DFT results

compound & symmetry & case & method & remark & calculated bandgap [eV] & expt. \\
\hline
sphalerite-type CdSe & - & (110) biaxial strain, ε∥ = +2.4%, ε⊥ = 0 & HSE12s & - & 1.42 & unstrained CdSe (zincblende, F-43m): band gap = 1.7 eV (300 K) \\
IrMnRuTi & P-43m & - & PBEsol+DMFT & - & 0.00 & - \\
L12 Rh3Ta & - & - & MS2 & - & 0.00 & - \\
Cr3P6Sb2W & Cm & - & HSE06 hybrid DFT & doubtful & 0.24 & - \\